[r2SCAN] Mg2Y3Ca (P4/mmm, tetragonal): atomic volume = 31 A^3/atom
[r2SCAN] RuCuO3 (Im-3, cubic): atomic volume = 10 A^3/atom